DFT results

r2SCAN+rVV10 gives (Y, Ta) co-doped monoclinic Hf0.5Zr0.5O2 (P21/c) with 12.5% Y and 12.5% Ta on the cation sites (zero external stress, random alloy modelled by one Hf12Zr12Y4Ta4O64 SQS) (remark: not checked against measurements) a mean optical permittivity of 4.76.
r2SCAN+rVV10 gives tetragonal (P42/nmc) ZrO2 with Sr on 3.12% of the cation sites and compensating vacancies on 1.56% of the O sites (clamped to the polar phase's (111) plane at -2% biaxial strain, in its own lowest orientation, one quasi-random Zr31SrO63 cell) (remark: not checked against measurements) a mean optical permittivity of 5.01.
r2SCAN meta-GGA predicts that Cr-doped, O-deficient tetragonal Hf0.5Zr0.5O2 (P42/nmc) with Cr on 18.8% of cation sites and compensating vacancies on 4.69% of O sites (zero external stress, random alloy modelled by one Hf13Zr13Cr6O61 SQS) (remark: not checked against measurements; the tetragonal cell is distorted, and is tetragonal only on average) has a mean optical permittivity of 4.94.
DFT-LDA predicts that polar orthorhombic (Pca21) HfO2 with Gd on 6.25% of the cation sites and F on 3.12% of the anion sites (stress-free, one quasi-random Hf30Gd2O62F2 cell) (remark: not checked against measurements) has a mean optical permittivity of 5.05.